DFT results

- TiPt2Be (P6_3/mmc, hexagonal): r2SCAN formation energy -0.83 eV/atom
- Ba2Sr(PO4)2 (R-3m, rhombohedral): r²SCAN+rVV10 formation energy -3.21 eV/atom
- Mn2OSe (P-4m2, tetragonal): HSE06 formation energy -1.41 eV/atom
- Gd2Cu2In (P4/mbm): r2SCAN formation energy -0.39 eV/atom
- HgPdO3 (Cmmm, orthorhombic): r2SCAN formation energy -0.38 eV/atom
- NiBeP (Pnma, orthorhombic): r2SCAN formation energy -0.36 eV/atom
- CaNi3O6 (C2/m, monoclinic): r2SCAN formation energy -1.51 eV/atom
- SrHgSiTe4 (I222, orthorhombic): r2SCAN formation energy -0.65 eV/atom
- ThBeSi (P6_3/mmc, hexagonal): PBE formation energy -0.66 eV/atom
- HfVF8 (C2/c): r²SCAN+rVV10 formation energy -3.58 eV/atom
- Br (Cmcm, orthorhombic): r²SCAN+rVV10 formation energy -0.01 eV/atom
- Na3Ca3AlAs4 (P6_3mc, hexagonal): r²SCAN+rVV10 formation energy -1.04 eV/atom
- Na2MnP (P4/nmm, tetragonal): r2SCAN formation energy -0.49 eV/atom
- Sc4B5C3 (Pmm2, orthorhombic): PBE formation energy -0.68 eV/atom
- CsCoO2 (C2, monoclinic): r²SCAN+U formation energy -1.29 eV/atom
- Ta5B6 (Cmmm, orthorhombic): PBE formation energy -0.80 eV/atom